thallium copper indium chloride (TlCu₂InCl₆) (space group R3̄); WC; calculated minimum direct band gap: 1.365 eV
CBrAs (space group R3m), biaxially strained by -1% in the (0001) plane; rVV10; calculated minimum direct band gap: 2.566 eV
pyrite-type ZnO₂, under uniaxial strain of -3% in the [111] direction; RS-DDH; calculated minimum direct band gap: 5.294 eV
Zn₅HgS₅Se (space group P3m1), under uniaxial strain of -1.6% in the [0001] direction; HSE06 hybrid DFT; calculated minimum direct band gap: 2.148 eV; median ħω of optical transitions: 7.272 eV; strain energy per atom: 1.969 meV per atom; uniaxial stress (+ tensile, − compressive): -1.794 GPa
Si₂CN₄ (space group Aea2), under uniaxial strain of -1% in the [010] direction; DD-RSH-CAM; calculated minimum direct band gap: 7.537 eV
ordered Zr₀.₅Hf₀.₅S₁.₇₅Se₀.₂₅ (space group Cm), pressurized to 2 GPa; CAM-B3LYP; calculated minimum direct band gap: 3.602 eV
Hg₃Be₃SeTe₅ (space group P3m1); MN12-SX; calculated minimum direct band gap: 0.401 eV
C₁₆H₆Cl₂N₄ (space group P2₁/c); r²SCAN+D3(BJ); calculated minimum direct band gap: 1.790 eV
AsGaO₃ (space group P4mm); HSE06+D3; calculated minimum direct band gap: 3.345 eV; direction-averaged hole mass m_h (harmonic mean): 0.904 m0
strontium gold copper phosphide (Sr₂AuCuP₂) (space group P6̄m2); HSE06 hybrid DFT (remark: doubtful); calculated minimum direct band gap: 0.314 eV
Al₄B₃P₃As₄ (space group R3m), under uniaxial strain of +0.75% in the [0001] direction; SCAN; calculated minimum direct band gap: 0.854 eV
YSF (space group P4/nmm), fixed NdSF cell; DFT (PBEsol); calculated minimum direct band gap: 1.373 eV